First-principles data

When a shorted capacitor of wurtzite Al0.67Sc0.33N (0001) between Ti-ended TiN(111) electrodes (8 cation planes thick, ordered alloy with zigzag chains of the rarer cation, rock-salt TiN strained to fit the film, abrupt single-domain model, with Ru in place of the metal of the electrode's first plane at its top interface, polarized away from the top interface) is calculated with PBEsol on r²SCAN+rVV10 geometries (remark: not checked against measurements; the electrode is strained by up to 5.6%; an electrode reconstructed), the electric field across the film thickness (negative when opposing the polarisation) is -0.3 MV/cm.